[r2SCAN meta-GGA] MoSi [Pm-3m] (remark: without LO-TO splitting): highest zone-center phonon = 285 cm-1
[HSE12s] CoNiZnGa [I-4m2]: volume = 11.6 Å³/atom